Simulation summary

cubic SrTiO3 (space group Pm-3m), Pb on Ti's site, in the growth that favours it most, with chemical potentials relative to the elements of -1.39 eV for Pb and -8.87 eV for Ti by r2SCAN with HSE06 band edges (remark: not converged with the cell's size; not checked against measurements) -> defect formation energy at the valence band maximum (q = -1) 4.54 eV
orthorhombic titanium monosilicide (space group Pnma, #62), Au_Si by r2SCAN -> Bader charge on Au -1.93 e, magnetic moment on the Au atom 0 μ_B, relaxation volume 8.8 Å³, shortest gold-silicon distance 2.42 Å, shortest gold-titanium distance 2.65 Å